Calculated properties

ordered Mg0.2Zn0.8Te (I-4) (temperature: 300, mass of: Mg, mass: 65.4) was studied in Boltzmann equation in r2SCAN+rVV10, with Mg's mass set to 65.4, where its κl,avg (300 K, BTE, r2SCAN, mass of one element modified) equals 13.35 W/m·K, its maximum directional κL at 300 K from the r2SCAN phonon Boltzmann transport equation with one element's mass modified equals 13.42 W/m·K, its lowest directional κL at 300 K (r2SCAN, phonon BTE, mass of one element altered) equals 13.20 W/m·K, its κ_lat anisotropy ratio (max/min) at 300 K from the r2SCAN phonon BTE with mass substitution on a single element equals 1.02, its isotopically pure average lattice thermal conductivity at 300 K (r2SCAN, BTE, one element's mass changed) equals 13.72 W/m·K and its r²SCAN BTE mode-averaged phonon linewidth normalized by frequency at 300 K with mass substitution on one element equals 1.08 %.
Within Boltzmann equation in r2SCAN, with Sc's mass set to 175, CaSc2O4 (Pnma) (temperature: 300, grain: 20, mass of: Sc, mass: 175.0) is found to have a κl,avg (300 K, BTE, r2SCAN, mass of one element modified) of 6.07 W/m·K, a maximum directional κL at 300 K from the r2SCAN phonon Boltzmann transport equation with one element's mass modified of 10.47 W/m·K, a lowest directional κL at 300 K (r2SCAN, phonon BTE, mass of one element altered) of 3.79 W/m·K, a κ_lat anisotropy ratio (max/min) at 300 K from the r2SCAN phonon BTE with mass substitution on a single element of 2.76, an isotopically pure average lattice thermal conductivity at 300 K (r2SCAN, BTE, one element's mass changed) of 6.09 W/m·K and a r²SCAN BTE mode-averaged phonon linewidth normalized by frequency at 300 K with mass substitution on one element of 2.23 %.
CaB4 (Pnma) (temperature: 300, mass of: Ca, mass: 24.3) was studied in Boltzmann equation in r2SCAN, with Ca's mass set to 24.3 (remark: without scattering by electrons), where its κl,avg (300 K, BTE, r2SCAN, mass of one element modified) equals 31.70 W/m·K, its maximum directional κL at 300 K from the r2SCAN phonon Boltzmann transport equation with one element's mass modified equals 37.06 W/m·K, its lowest directional κL at 300 K (r2SCAN, phonon BTE, mass of one element altered) equals 26.58 W/m·K, its κ_lat anisotropy ratio (max/min) at 300 K from the r2SCAN phonon BTE with mass substitution on a single element equals 1.39, its isotopically pure average lattice thermal conductivity at 300 K (r2SCAN, BTE, one element's mass changed) equals 34.22 W/m·K and its lattice thermal conductivity along the a axis at 300 K from the Boltzmann transport equation in r2SCAN with the atomic mass of one element changed equals 26.58 W/m·K.
SrSc2O4 (Cmcm) (temperature: 300, mass of: Sc, mass: 175.0) was studied in Boltzmann equation in r2SCAN, with Sc's mass set to 175, where its κl,avg (300 K, BTE, r2SCAN, mass of one element modified) equals 7.80 W/m·K, its maximum directional κL at 300 K from the r2SCAN phonon Boltzmann transport equation with one element's mass modified equals 10.24 W/m·K, its lowest directional κL at 300 K (r2SCAN, phonon BTE, mass of one element altered) equals 6.37 W/m·K, its κ_lat anisotropy ratio (max/min) at 300 K from the r2SCAN phonon BTE with mass substitution on a single element equals 1.61, its isotopically pure average lattice thermal conductivity at 300 K (r2SCAN, BTE, one element's mass changed) equals 7.81 W/m·K and its r²SCAN BTE mode-averaged phonon linewidth normalized by frequency at 300 K with mass substitution on one element equals 2.15 %.
Pt2CsSe3 (R-3m) (temperature: 300, mass of: Cs, mass: 39.1) was studied in Boltzmann equation in r2SCAN, with Cs's mass set to 39.1, where its κl,avg (300 K, BTE, r2SCAN, mass of one element modified) equals 3.03 W/m·K, its maximum directional κL at 300 K from the r2SCAN phonon Boltzmann transport equation with one element's mass modified equals 4.17 W/m·K, its lowest directional κL at 300 K (r2SCAN, phonon BTE, mass of one element altered) equals 0.76 W/m·K, its κ_lat anisotropy ratio (max/min) at 300 K from the r2SCAN phonon BTE with mass substitution on a single element equals 5.51, its isotopically pure average lattice thermal conductivity at 300 K (r2SCAN, BTE, one element's mass changed) equals 3.09 W/m·K and its r²SCAN BTE mode-averaged phonon linewidth normalized by frequency at 300 K with mass substitution on one element equals 1.02 %.
Within Boltzmann equation in r2SCAN+rVV10, with Cd's mass set to 200.6, ordered Hg0.75Cd0.25Te (P-43m) (temperature: 300, mass of: Cd, mass: 200.6) (remark: without scattering by electrons) is found to have a κl,avg (300 K, BTE, r2SCAN, mass of one element modified) of 0.67 W/m·K, a maximum directional κL at 300 K from the r2SCAN phonon Boltzmann transport equation with one element's mass modified of 0.67 W/m·K, a lowest directional κL at 300 K (r2SCAN, phonon BTE, mass of one element altered) of 0.67 W/m·K, a κ_lat anisotropy ratio (max/min) at 300 K from the r2SCAN phonon BTE with mass substitution on a single element of 1.00, an isotopically pure average lattice thermal conductivity at 300 K (r2SCAN, BTE, one element's mass changed) of 0.67 W/m·K and a lattice thermal conductivity along the a axis at 300 K from the Boltzmann transport equation in r2SCAN with the atomic mass of one element changed of 0.67 W/m·K.
K2Sb4O11 (C2/m) (temperature: 300, mass of: K, mass: 132.9) was studied in Boltzmann equation in r2SCAN, with K's mass set to 132.9, where its κl,avg (300 K, BTE, r2SCAN, mass of one element modified) equals 1.16 W/m·K, its maximum directional κL at 300 K from the r2SCAN phonon Boltzmann transport equation with one element's mass modified equals 1.34 W/m·K, its lowest directional κL at 300 K (r2SCAN, phonon BTE, mass of one element altered) equals 0.81 W/m·K, its κ_lat anisotropy ratio (max/min) at 300 K from the r2SCAN phonon BTE with mass substitution on a single element equals 1.67, its isotopically pure average lattice thermal conductivity at 300 K (r2SCAN, BTE, one element's mass changed) equals 1.17 W/m·K and its r²SCAN BTE mode-averaged phonon linewidth normalized by frequency at 300 K with mass substitution on one element equals 5.53 %.
Within Boltzmann equation in r2SCAN, with Na's mass set to 85.5, PtNa2O2 (Immm) (temperature: 300, mass of: Na, mass: 85.5) is found to have a κl,avg (300 K, BTE, r2SCAN, mass of one element modified) of 12.57 W/m·K, a maximum directional κL at 300 K from the r2SCAN phonon Boltzmann transport equation with one element's mass modified of 25.51 W/m·K, a lowest directional κL at 300 K (r2SCAN, phonon BTE, mass of one element altered) of 5.39 W/m·K, a κ_lat anisotropy ratio (max/min) at 300 K from the r2SCAN phonon BTE with mass substitution on a single element of 4.74, an isotopically pure average lattice thermal conductivity at 300 K (r2SCAN, BTE, one element's mass changed) of 12.62 W/m·K and a r²SCAN BTE mode-averaged phonon linewidth normalized by frequency at 300 K with mass substitution on one element of 1.46 %.
chalcopyrite AlCuS2 (I-42d) (temperature: 300, mass of: Cu, mass: 27.0) was studied in Boltzmann equation in r2SCAN, with Cu's mass set to 27, where its κl,avg (300 K, BTE, r2SCAN, mass of one element modified) equals 12.91 W/m·K, its maximum directional κL at 300 K from the r2SCAN phonon Boltzmann transport equation with one element's mass modified equals 13.44 W/m·K, its lowest directional κL at 300 K (r2SCAN, phonon BTE, mass of one element altered) equals 12.64 W/m·K, its κ_lat anisotropy ratio (max/min) at 300 K from the r2SCAN phonon BTE with mass substitution on a single element equals 1.06, its isotopically pure average lattice thermal conductivity at 300 K (r2SCAN, BTE, one element's mass changed) equals 12.95 W/m·K and its r²SCAN BTE mode-averaged phonon linewidth normalized by frequency at 300 K with mass substitution on one element equals 1.80 %.
TaLi5O5 (C2/m) (temperature: 300, mass of: Ta, mass: 92.9) was studied in Boltzmann equation in r2SCAN, with Ta's mass set to 92.9, where its κl,avg (300 K, BTE, r2SCAN, mass of one element modified) equals 5.35 W/m·K, its maximum directional κL at 300 K from the r2SCAN phonon Boltzmann transport equation with one element's mass modified equals 7.50 W/m·K, its lowest directional κL at 300 K (r2SCAN, phonon BTE, mass of one element altered) equals 4.13 W/m·K, its κ_lat anisotropy ratio (max/min) at 300 K from the r2SCAN phonon BTE with mass substitution on a single element equals 1.81, its isotopically pure average lattice thermal conductivity at 300 K (r2SCAN, BTE, one element's mass changed) equals 5.39 W/m·K and its r²SCAN BTE mode-averaged phonon linewidth normalized by frequency at 300 K with mass substitution on one element equals 4.53 %.
Within Boltzmann equation in r2SCAN, with Os's mass set to 101.1, FeSi-type OsSi (P213) (temperature: 300, mass of: Os, mass: 101.1) is found to have a κl,avg (300 K, BTE, r2SCAN, mass of one element modified) of 19.77 W/m·K, a maximum directional κL at 300 K from the r2SCAN phonon Boltzmann transport equation with one element's mass modified of 19.77 W/m·K, a lowest directional κL at 300 K (r2SCAN, phonon BTE, mass of one element altered) of 19.77 W/m·K, a κ_lat anisotropy ratio (max/min) at 300 K from the r2SCAN phonon BTE with mass substitution on a single element of 1.00, an isotopically pure average lattice thermal conductivity at 300 K (r2SCAN, BTE, one element's mass changed) of 20.02 W/m·K and a r²SCAN BTE mode-averaged phonon linewidth normalized by frequency at 300 K with mass substitution on one element of 0.50 %.
Within Boltzmann equation in r2SCAN+rVV10, with Mg's mass set to 65.4, ordered Mg0.75Zn0.25S (Pmn21) (temperature: 300, mass of: Mg, mass: 65.4) is found to have a κl,avg (300 K, BTE, r2SCAN, mass of one element modified) of 20.89 W/m·K, a maximum directional κL at 300 K from the r2SCAN phonon Boltzmann transport equation with one element's mass modified of 21.67 W/m·K, a lowest directional κL at 300 K (r2SCAN, phonon BTE, mass of one element altered) of 20.25 W/m·K, a κ_lat anisotropy ratio (max/min) at 300 K from the r2SCAN phonon BTE with mass substitution on a single element of 1.07, an isotopically pure average lattice thermal conductivity at 300 K (r2SCAN, BTE, one element's mass changed) of 22.55 W/m·K and a r²SCAN BTE mode-averaged phonon linewidth normalized by frequency at 300 K with mass substitution on one element of 1.36 %.
Within Boltzmann equation in r2SCAN, with S's mass set to 79, ordered CdSe0.5S0.5 (P3m1) (temperature: 300, mass of: S, mass: 79.0) is found to have a κl,avg (300 K, BTE, r2SCAN, mass of one element modified) of 7.22 W/m·K, a maximum directional κL at 300 K from the r2SCAN phonon Boltzmann transport equation with one element's mass modified of 7.23 W/m·K, a lowest directional κL at 300 K (r2SCAN, phonon BTE, mass of one element altered) of 7.21 W/m·K, a κ_lat anisotropy ratio (max/min) at 300 K from the r2SCAN phonon BTE with mass substitution on a single element of 1.00, an isotopically pure average lattice thermal conductivity at 300 K (r2SCAN, BTE, one element's mass changed) of 7.34 W/m·K and a r²SCAN BTE mode-averaged phonon linewidth normalized by frequency at 300 K with mass substitution on one element of 2.49 %.
Within Boltzmann equation in r2SCAN, with Mg's mass set to 1, MgB4 (Pnma) (temperature: 300, grain: 20, mass of: Mg, mass: 1.0) is found to have a κl,avg (300 K, BTE, r2SCAN, mass of one element modified) of 72.46 W/m·K, a maximum directional κL at 300 K from the r2SCAN phonon Boltzmann transport equation with one element's mass modified of 93.07 W/m·K, a lowest directional κL at 300 K (r2SCAN, phonon BTE, mass of one element altered) of 60.50 W/m·K, a κ_lat anisotropy ratio (max/min) at 300 K from the r2SCAN phonon BTE with mass substitution on a single element of 1.54, an isotopically pure average lattice thermal conductivity at 300 K (r2SCAN, BTE, one element's mass changed) of 79.64 W/m·K and a r²SCAN BTE mode-averaged phonon linewidth normalized by frequency at 300 K with mass substitution on one element of 0.50 %.
Within Boltzmann equation in r2SCAN, with Hg's mass set to 65.4, ordered Mg0.25Hg0.25Zn0.5Se (I-42m) (temperature: 300, mass of: Hg, mass: 65.4) is found to have a κl,avg (300 K, BTE, r2SCAN, mass of one element modified) of 4.21 W/m·K, a maximum directional κL at 300 K from the r2SCAN phonon Boltzmann transport equation with one element's mass modified of 4.53 W/m·K, a lowest directional κL at 300 K (r2SCAN, phonon BTE, mass of one element altered) of 3.56 W/m·K, a κ_lat anisotropy ratio (max/min) at 300 K from the r2SCAN phonon BTE with mass substitution on a single element of 1.27, an isotopically pure average lattice thermal conductivity at 300 K (r2SCAN, BTE, one element's mass changed) of 4.30 W/m·K and a r²SCAN BTE mode-averaged phonon linewidth normalized by frequency at 300 K with mass substitution on one element of 1.60 %.
Ga2SnTe (I-42d) (temperature: 300, mass of: Ga, mass: 114.8) was studied in Boltzmann equation in r2SCAN+rVV10, with Ga's mass set to 114.8, where its κl,avg (300 K, BTE, r2SCAN, mass of one element modified) equals 6.87 W/m·K, its maximum directional κL at 300 K from the r2SCAN phonon Boltzmann transport equation with one element's mass modified equals 7.22 W/m·K, its lowest directional κL at 300 K (r2SCAN, phonon BTE, mass of one element altered) equals 6.16 W/m·K, its κ_lat anisotropy ratio (max/min) at 300 K from the r2SCAN phonon BTE with mass substitution on a single element equals 1.17, its isotopically pure average lattice thermal conductivity at 300 K (r2SCAN, BTE, one element's mass changed) equals 6.98 W/m·K and its r²SCAN BTE mode-averaged phonon linewidth normalized by frequency at 300 K with mass substitution on one element equals 1.31 %.
As2Te2S (P21/c) (temperature: 300, mass of: S, mass: 127.6) was studied in Boltzmann equation in r2SCAN+rVV10, with S's mass set to 127.6, where its κl,avg (300 K, BTE, r2SCAN, mass of one element modified) equals 1.80 W/m·K, its maximum directional κL at 300 K from the r2SCAN phonon Boltzmann transport equation with one element's mass modified equals 2.96 W/m·K, its lowest directional κL at 300 K (r2SCAN, phonon BTE, mass of one element altered) equals 0.75 W/m·K, its κ_lat anisotropy ratio (max/min) at 300 K from the r2SCAN phonon BTE with mass substitution on a single element equals 3.96, its isotopically pure average lattice thermal conductivity at 300 K (r2SCAN, BTE, one element's mass changed) equals 1.82 W/m·K and its r²SCAN BTE mode-averaged phonon linewidth normalized by frequency at 300 K with mass substitution on one element equals 1.04 %.
wurtz-kesterite ZnAg2SiS4 (temperature: 300, mass of: Ag, mass: 24.3) was studied in Boltzmann equation in r2SCAN, with Ag's mass set to 24.3, where its κl,avg (300 K, BTE, r2SCAN, mass of one element modified) equals 1.44 W/m·K, its maximum directional κL at 300 K from the r2SCAN phonon Boltzmann transport equation with one element's mass modified equals 1.58 W/m·K, its lowest directional κL at 300 K (r2SCAN, phonon BTE, mass of one element altered) equals 1.37 W/m·K, its κ_lat anisotropy ratio (max/min) at 300 K from the r2SCAN phonon BTE with mass substitution on a single element equals 1.16, its isotopically pure average lattice thermal conductivity at 300 K (r2SCAN, BTE, one element's mass changed) equals 1.45 W/m·K and its r²SCAN BTE mode-averaged phonon linewidth normalized by frequency at 300 K with mass substitution on one element equals 5.35 %.
hexagonal ZnIn2S4 (P-3m1) (temperature: 300, mass of: S, mass: 79.0) was studied in Boltzmann equation in r2SCAN+rVV10, with S's mass set to 79, where its κl,avg (300 K, BTE, r2SCAN, mass of one element modified) equals 3.47 W/m·K, its maximum directional κL at 300 K from the r2SCAN phonon Boltzmann transport equation with one element's mass modified equals 4.88 W/m·K, its lowest directional κL at 300 K (r2SCAN, phonon BTE, mass of one element altered) equals 0.66 W/m·K, its κ_lat anisotropy ratio (max/min) at 300 K from the r2SCAN phonon BTE with mass substitution on a single element equals 7.41, its isotopically pure average lattice thermal conductivity at 300 K (r2SCAN, BTE, one element's mass changed) equals 3.50 W/m·K and its r²SCAN BTE mode-averaged phonon linewidth normalized by frequency at 300 K with mass substitution on one element equals 4.74 %.
Cd4CaO5 (I4/m) (temperature: 300, mass of: Ca, mass: 112.4) was studied in Boltzmann equation in r2SCAN, with Ca's mass set to 112.4, where its κl,avg (300 K, BTE, r2SCAN, mass of one element modified) equals 9.75 W/m·K, its maximum directional κL at 300 K from the r2SCAN phonon Boltzmann transport equation with one element's mass modified equals 9.96 W/m·K, its lowest directional κL at 300 K (r2SCAN, phonon BTE, mass of one element altered) equals 9.33 W/m·K, its κ_lat anisotropy ratio (max/min) at 300 K from the r2SCAN phonon BTE with mass substitution on a single element equals 1.07, its isotopically pure average lattice thermal conductivity at 300 K (r2SCAN, BTE, one element's mass changed) equals 9.88 W/m·K and its r²SCAN BTE mode-averaged phonon linewidth normalized by frequency at 300 K with mass substitution on one element equals 4.78 %.
Within Boltzmann equation in r2SCAN+rVV10, with Te's mass set to 178.5, HfTeSe4 (P2/m) (temperature: 300, mass of: Te, mass: 178.5) is found to have a κl,avg (300 K, BTE, r2SCAN, mass of one element modified) of 4.42 W/m·K, a maximum directional κL at 300 K from the r2SCAN phonon Boltzmann transport equation with one element's mass modified of 5.98 W/m·K, a lowest directional κL at 300 K (r2SCAN, phonon BTE, mass of one element altered) of 1.32 W/m·K, a κ_lat anisotropy ratio (max/min) at 300 K from the r2SCAN phonon BTE with mass substitution on a single element of 4.52, an isotopically pure average lattice thermal conductivity at 300 K (r2SCAN, BTE, one element's mass changed) of 4.45 W/m·K and a r²SCAN BTE mode-averaged phonon linewidth normalized by frequency at 300 K with mass substitution on one element of 3.94 %.
AuZr3S (Cmcm) (temperature: 300, mass of: Au, mass: 91.2) was studied in Boltzmann equation in r2SCAN+rVV10, with Au's mass set to 91.2 (remark: without scattering by electrons; metallic, and in good metals electrons carry most of the heat; the lattice part leaves out scattering by electrons, so may be too high), where its κl,avg (300 K, BTE, r2SCAN, mass of one element modified) equals 3.85 W/m·K, its maximum directional κL at 300 K from the r2SCAN phonon Boltzmann transport equation with one element's mass modified equals 4.79 W/m·K, its lowest directional κL at 300 K (r2SCAN, phonon BTE, mass of one element altered) equals 2.57 W/m·K, its κ_lat anisotropy ratio (max/min) at 300 K from the r2SCAN phonon BTE with mass substitution on a single element equals 1.87, its isotopically pure average lattice thermal conductivity at 300 K (r2SCAN, BTE, one element's mass changed) equals 4.01 W/m·K and its lattice thermal conductivity along the a axis at 300 K from the Boltzmann transport equation in r2SCAN with the atomic mass of one element changed equals 4.21 W/m·K.
Within Boltzmann equation in r2SCAN+rVV10, with Se's mass set to 127.6, NiAs-type MgSe (P63/mmc) (temperature: 300, mass of: Se, mass: 127.6) is found to have a κl,avg (300 K, BTE, r2SCAN, mass of one element modified) of 4.80 W/m·K, a maximum directional κL at 300 K from the r2SCAN phonon Boltzmann transport equation with one element's mass modified of 5.78 W/m·K, a lowest directional κL at 300 K (r2SCAN, phonon BTE, mass of one element altered) of 4.31 W/m·K, a κ_lat anisotropy ratio (max/min) at 300 K from the r2SCAN phonon BTE with mass substitution on a single element of 1.34, an isotopically pure average lattice thermal conductivity at 300 K (r2SCAN, BTE, one element's mass changed) of 4.95 W/m·K and a r²SCAN BTE mode-averaged phonon linewidth normalized by frequency at 300 K with mass substitution on one element of 3.56 %.
Within Boltzmann equation in r2SCAN, with Be's mass set to 27, chalcopyrite BeGeP2 (temperature: 300, mass of: Be, mass: 27.0) is found to have a κl,avg (300 K, BTE, r2SCAN, mass of one element modified) of 49.58 W/m·K, a maximum directional κL at 300 K from the r2SCAN phonon Boltzmann transport equation with one element's mass modified of 52.19 W/m·K, a lowest directional κL at 300 K (r2SCAN, phonon BTE, mass of one element altered) of 48.27 W/m·K, a κ_lat anisotropy ratio (max/min) at 300 K from the r2SCAN phonon BTE with mass substitution on a single element of 1.08, an isotopically pure average lattice thermal conductivity at 300 K (r2SCAN, BTE, one element's mass changed) of 53.26 W/m·K and a r²SCAN BTE mode-averaged phonon linewidth normalized by frequency at 300 K with mass substitution on one element of 0.40 %.